First-principles data

r2SCAN gives AgGa3AsPSe2 [P2] (P2 site ordering) a volume of 23.1 Å³ per atom.
LDA gives Fe2Ir3 [C2/m] (ferromagnetic alignment) a volume of 12.7 Å³ per atom.
HSE06 predicts that ZrPd2O6 [P-31m] has a volume of 11.2 Å³ per atom.
rev-vdW-DF2 predicts that Pd2NCl [P-6m2] has a volume of 17.9 Å³ per atom.